Simulation summary

Q: What does binary-encounter-Bethe (BEB) theory on Hartree-Fock orbitals with an ωB97M-V threshold give for gaseous PtF (name: platinum monofluoride) (remark: not checked against measurements; its ionization threshold is unsure; Hartree-Fock's electronic state may differ from DFT's)?
A: The total electron-impact ionization cross section at 70 eV is 7.21 Å², the total electron-impact ionization cross section at 100 eV is 7.27 Å², the total electron-impact ionization cross section at 200 eV is 6.19 Å², the total electron-impact ionization cross section at 500 eV is 3.88 Å² and the total electron-impact ionization cross section at 1000 eV is 2.42 Å².